Calculated properties

crystal; case; method; density of states within about 0.2 eV of the Fermi energy [states/eV per atom]; spin polarisation of the electronic states near the Fermi level [%]; largest on-site spin moment [μ_B]
vanadium dioxide(R); (100) surface plane, film thickness 6.8 Å; PBE; 0.382; 95.37; 1.438